Calculated properties

When cubic BiNi2Lu (Fm-3m) is calculated with r2SCAN, the calculated band-gap energy is 0.0 eV.